Calculated properties

Ti3RhZn2 (P4mm), Hg substituting for Zn (next to 1 Rh, 9 Ti and 4 Zn), 1 in 8
functional: optB86b-vdW
electronic density of states near the Fermi level (within about 0.4 eV): 0.840 states/eV per atom

Pd5Te (Cmmm)
functional: DFT (PBEsol)
electronic density of states near the Fermi level (within about 0.4 eV): 0.823 states/eV per atom